At the r2SCAN level, Sr2BiTaO6 [Amm2] (+1.5% shear strain between [001] and [100]) shows a theoretical energy gap of 1.5 eV.
According to PBEsol, trigonal InGa3Se4 [P3m1] has a theoretical energy gap of 0.5 eV.
At the HSE06@PBE level, trigonal BaMg2Bi2 [P-3m1] (-1.2% uniaxial strain parallel to [0001]) shows a theoretical energy gap of 1.1 eV.
According to HSE06, hexagonal WSeTe [P6_3mc] (-2.25% (0001) biaxial strain, out-of-plane dimension fixed) has a theoretical energy gap of 1.1 eV.
At the r2SCAN level, AlTaO4 [Cmc21] (at 10 GPa) shows a theoretical energy gap of 3.4 eV.
According to PBEsol, a two-dimensional crystal of ZrSSe (+1% equibiaxial in-plane strain) has a theoretical energy gap of 0.7 eV.
According to HSE06, orthorhombic ScHO2 [Cmc2_1] (under 4 GPa pressure) has a theoretical energy gap of 6.2 eV.
At the PBE level, rhombohedral BAlP2 [R3m] shows a theoretical energy gap of 0.5 eV.
At the HSE06 level, Rb2CsScF6 [I4/m] (+2.4% biaxial strain in the (110) plane) shows a theoretical energy gap of 7.9 eV.
At the HSEsol level, trigonal Tl4V2O7 [P-3m1] shows a theoretical energy gap of 3.4 eV.
At the HSE06 level, monoclinic Hg3S2Te [C2] (biaxial ε_∥ = +3.6%, (100) plane) shows a theoretical energy gap of 1.2 eV.
At the PBEsol level, monoclinic In7AlP6Sb2 [Pm] (cell parameters taken from In7AlAs6Sb2) shows a theoretical energy gap of 0.0 eV.